Q: What does HSE06 ΔSCF on r²SCAN+rVV10 geometries give for an In atom (in C2H6InO; bonded to O and C, and to 2 O of the surface) of the adsorbed product of the step O-InMe2* + H2O2 → O-InMe(OMe)* + H2O (earlier: InMe3 binds at O-H and loses Me as CH4) on bixbyite-phase In₂O₃(111) after hydroxylation, with 3.4 OH/nm² in bridging positions (coverage 0.56 per nm²) (remark: its lab check passed, but had no case like this; the product may have lower forms)?
A: The core-level In 3d5/2 binding-energy shift (relative to the substrate's own line) is 1.00 eV.